Simulation summary

Within r²SCAN on r²SCAN+rVV10 geometries, a surface Mo atom (bonded to O and 10 Mo, and to O of the adsorbate; 1.1 Å below the adsorbate-free surface's top heavy atom) beside intact adsorbed HCOOH on Mo(110) with half a monolayer of O adsorbed at three-fold hollows in a (2×1) pattern (θ = 0.89 nm⁻²) (remark: at best metastable, as a reacted form is lower) is found to have a ground-state QTAIM charge of Mo of 0.51 e and a QTAIM charge of Mo in the presence of the core hole, including the hole's charge of 0.07 e.